First-principles data

Q: What does DFT-PBE give for the (100) face of tetragonal diplatinum silicide (4.0 Å film)?
A: The electron work function is 5.36 eV.
When Pt2Si (I4/mmm) is measured, the work function is 5.6 eV.

Task: estimate the DFT-PBE result for the (11-20) face of hafnium monosilicide (HfSi) (#194) (9.3 Å film).
Answer: electron work function 4.36 eV

Q: What does DFT-PBEsol give for the (001) surface of IrCoSi2 (P21) (13.9 Å film)?
A: The electron work function is 4.75 eV.

Task: estimate the DFT-PBE result for the (100) face of niobium molybdenum silicide NbMoSi4 (#65) (9.2 Å film).
Answer: electron work function 4.11 eV

Q: What does DFT-PBEsol give for a slab model of the (001) surface of titanium disilicide (TiSi2) (about 8 Å thick, with Zr for the outermost Ti)?
A: The electron work function is 3.50 eV.

Q: What does DFT-r2SCAN give for the (100) face of intermetallic Fe2Ni (#12) (18.4 Å film)?
A: The electron work function is 4.91 eV.

Q: What does r²SCAN+rVV10 give for the (110) face of Heusler Ni2MnSn (#225) (8.4 Å film)?
A: The electron work function is 4.51 eV.

Task: estimate the DFT-PBE result for the (10-10) face of intermetallic RhPt (#166) (5.5 Å film).
Answer: electron work function 5.07 eV